{"formula": "Al2AsSb", "sg": "P3m1", "case": "+1% uniaxial strain along [1-100]", "xc": "DFT (LDA)", "lowest zone-centre optic mode frequency (negative when imaginary) [cm-1]": 40.18}
{"formula": "Sr₂HfSnO₆", "sg": "I4/m", "case": "-1% uniaxial deformation along [110]", "xc": "DFT (LDA)", "lowest zone-centre optic mode frequency (negative when imaginary) [cm-1]": -72.41}
{"formula": "Cu₂SeP", "sg": "R3̄m", "xc": "MACE-MPA-0 (machine-learned potential)", "lowest zone-centre optic mode frequency (negative when imaginary) [cm-1]": 54.57}
{"formula": "GeSi₁₁", "sg": "Cm", "xc": "GFN1-xTB (tight binding)", "lowest zone-centre optic mode frequency (negative when imaginary) [cm-1]": 81.09}
{"formula": "TaIrNi", "sg": "Pnma", "xc": "DFT (PBEsol)", "lowest zone-centre optic mode frequency (negative when imaginary) [cm-1]": 65.84}
{"formula": "Sc₂YN₃", "sg": "I4/mmm", "xc": "DFT (PBEsol)", "lowest zone-centre optic mode frequency (negative when imaginary) [cm-1]": 65.25}
{"formula": "B20 CoGe", "case": "under 5 GPa", "xc": "DFT (LDA)", "lowest zone-centre optic mode frequency (negative when imaginary) [cm-1]": 148.3}
{"formula": "Li₂BaI₄", "sg": "P4̄2m", "xc": "DFT (PBEsol)", "lowest zone-centre optic mode frequency (negative when imaginary) [cm-1]": 23.09}
{"formula": "CaI₂", "sg": "Pnnm", "xc": "DFT (r2SCAN)", "lowest zone-centre optic mode frequency (negative when imaginary) [cm-1]": 30.89, "orientationally averaged electronic relative permittivity ε_r,∞": 3.553, "static refractive index n(0) averaged over directions": 1.885, "expt.": "CaI2 (P-3m1): refractive index = 1.8 (at 410 nm)"}
{"formula": "ZnCdO₂", "sg": "P4/mmm", "case": "+1.2% equibiaxial strain in (100)", "xc": "DFT (r2SCAN)", "lowest zone-centre optic mode frequency (negative when imaginary) [cm-1]": -126.8}
{"formula": "ZnTiO₃", "sg": "Pna2₁", "case": "+1.5% equibiaxial strain in (001)", "xc": "PET-OMat-S+D3(BJ) (machine-learned potential)", "lowest zone-centre optic mode frequency (negative when imaginary) [cm-1]": 60.31}
{"formula": "Cs₂O", "sg": "R3̄m", "case": "-3% biaxial strain parallel to (0001), zero out-of-plane strain", "xc": "DFT (PBE)", "lowest zone-centre optic mode frequency (negative when imaginary) [cm-1]": 47.94}
{"formula": "CaH₂", "sg": "Fm3̄m", "xc": "DFT (PBEsol)", "lowest zone-centre optic mode frequency (negative when imaginary) [cm-1]": 695.4}
{"formula": "fluorite-type CoSi₂", "case": "+0.5% uniaxial deformation along [111]", "xc": "GFN1-xTB (tight binding)", "lowest zone-centre optic mode frequency (negative when imaginary) [cm-1]": 304.7}
{"formula": "HfZr", "sg": "P-6m2", "case": "+2% biaxial strain in the (0001) plane", "xc": "DFT (PBEsol)", "lowest zone-centre optic mode frequency (negative when imaginary) [cm-1]": 85.49}
{"formula": "NaCaAlAs₂", "sg": "Pmmm", "xc": "PET-OMat-S (machine-learned potential)", "remark": "doubtful: it relaxed to a cell whose proportions differ from the given one's by over 8%", "lowest zone-centre optic mode frequency (negative when imaginary) [cm-1]": 82.18}